First-principles data

[CeF2(OH)(H2O)2] species in an aqueous medium, distorted trigonal bipyramidal, doublet
functional: ωB97M-V/SMD//B3LYP-D4 with no outer waters
minimum cerium–fluorine Wiberg bond index: 0.67
max. WBI(Ce–F): 0.69
Ce-OH bond order (Wiberg): 0.79
lowest Ce–O(H2O) WBI: 0.24
largest Wiberg index between cerium and any aqua ligand: 0.26